DFT results

We ran r2SCAN+rVV10 on hexagonal BiK2Cs in P6_3mc and found that its mass per unit volume is 3.61 g/cc, its formation energy with respect to competing phases is 48 meV per atom and its cohesive energy is 1.80 eV per atom.
When orthorhombic MnMgS2 in Pbcn (transition: Néel) is calculated with r2SCAN fit to orders, Monte Carlo, the Néel temperature from energy mapping is 268 K.